HSE06 hybrid DFT run on Pb2Hg2S3Te (R3m) finished: formation energy = -0.25 eV per atom
DFT (PBEsol) run on monoclinic Co1 Ge4 Pd1 Ru2 (Pm, no. 6) finished: volume = 14.3 Å³ per atom
HSEsol run on cubic Ag2 Al1 Ti1 (Fm-3m, no. 225) (remark: without LO-TO splitting) finished: highest zone-center phonon frequency = 242 cm⁻¹
DFT (PBEsol) run on monoclinic Ag1 Bi1 Cs1 Rb1 (P21/m, no. 11) finished: bulk modulus = 15 GPa
DFT (PBEsol) run on orthorhombic Cd4 S1 Se2 Te1 (Pmm2, no. 25), pressure: 2 GPa finished: lattice constant a = 4.282 Å, lattice constant b = 8.584 Å, lattice constant c = 6.029 Å, density = 5.748 g/cm³, mean distance to the nearest neighbour = 2.577 Å
rev-vdW-DF2 run on hexagonal Ba2 Cl2 P1 Tl1 (P-6m2, no. 187), -2.25% uniaxial deformation along [1-100], cell otherwise fixed finished: calculated band gap = 0.49 eV
DFT (PBEsol) run on orthorhombic Co1 Cu3 Ni1 (Imm2, no. 44), strained +5.4% in shear between [001] and [010] finished: net magnetic moment = 0.37 μB per atom
PBEsol+DMFT run on trigonal F6 Mn2 Pb1 (P-31m, no. 162) finished: largest lasting moment of a d shell in the paramagnet = 4.917 μB, largest instantaneous moment of a d shell = 4.925 μB
HSE06+D3 run on monoclinic Br3 C1 F3 Ge1 (C2/m, no. 12) finished: calculated band gap = 4.91 eV
PET-OMAD-S (machine-learned potential) run on tetragonal Cr2 O8 Pb1 Sr1 (I-4m2, no. 119) finished: bulk modulus = 61 GPa
rev-vdW-DF2 run on trigonal sulfur (P3221, no. 154), under biaxial strain of +4.5% in the (11-20) plane (remark: doubtful: it relaxed to a cell whose proportions differ from the given one's by over 8%) finished: mean electron effective mass = 0.52 electron masses
r2SCAN meta-GGA run on Ti2NbCo4Ge4 (Immm), +0.75% biaxial strain in the (010) plane finished: lattice constant a = 3.718 Å, lattice constant b = 6.462 Å, lattice constant c = 12.50 Å, density = 7.908 g/cm³, mean distance to the nearest neighbour = 2.414 Å, shortest distance from Ti to its first shell of neighbours = 2.691 Å